DFT results

Compound; Symmetry; System; Functional; Softest optical mode frequency at q = 0 (negative if unstable) [1/cm]
Ge₃Si; No. 12; [001] axis strained uniaxially by +3%; MACE-MPA-0 (machine-learned potential); 74.61
BaHf₃O₉Sr₂; No. 164; -; SevenNet-0 (machine-learned potential); -101.3
GaInSTe; No. 6; -; DFT (PBE); 41.01
AsIn; -; ε_biax = -2% in the (001) plane; PBE+D3; 209.9